Calculated properties

ωB97M-V/SMD//B3LYP-D4 predicts that the aqueous cleavage of the Si-O bond of Si(OH)2-O in the ring Si(OH)2O(SiH2O)4 (a cluster model of SiO2) by H3PO4 (3 additional explicit H₂O, etchant at 1 mol L⁻¹, associative reaction path) (remark: this method missed its lab check) has an electronic energy of the reactant complex relative to the separated reactants of -60.4 kJ/mol, an electronic energy of the first transition state relative to the separated reactants (Si-O forms) of -24.9 kJ/mol, an electronic energy of the first intermediate relative to the separated reactants (adduct) of -30.7 kJ/mol, an electronic energy of the second transition state relative to the separated reactants (H transfer) of -8.1 kJ/mol, an electronic energy of the second intermediate relative to the separated reactants (adduct) of -18.7 kJ/mol and an electronic energy of the third transition state relative to the separated reactants (Si-O breaks) of -17.0 kJ/mol.

ωB97M-V/SMD//B3LYP-D4 gives HF2⁻ attack on a B(OH)2-OB(OH)2 cluster representing B2O3 with B–O bond rupture in aqueous medium (3 additional explicit H₂O, etchant at 1 mol L⁻¹, associative reaction path) (remark: this method missed its lab check) an electronic energy of the reactant complex relative to the separated reactants of -50.9 kJ/mol, an electronic energy of the first transition state relative to the separated reactants (B-F forms and H transfer) of -22.4 kJ/mol, an electronic energy of the intermediate relative to the separated reactants (adduct) of -52.0 kJ/mol, an electronic energy of the second transition state relative to the separated reactants (B-O breaks and H transfer) of -31.1 kJ/mol and an electronic energy of the product complex relative to the separated reactants of -83.3 kJ/mol.